compound & symmetry & method & shear modulus [GPa] & Young's modulus [GPa] \\
\hline
chalcopyrite InCuS$_{2}$ & - & DFT (r2SCAN) & 27 & 73 \\
monoclinic Al$_{7}$BN$_{8}$ & Cm & DFT (r2SCAN) & 139 & 344 \\
hexagonal PdSrAs & P6$_{3}$/mmc & DFT (r2SCAN) & 31 & 82 \\
orthorhombic In$_{3}$AsP$_{2}$ & Imm2 & DFT (r2SCAN) & 32 & 83 \\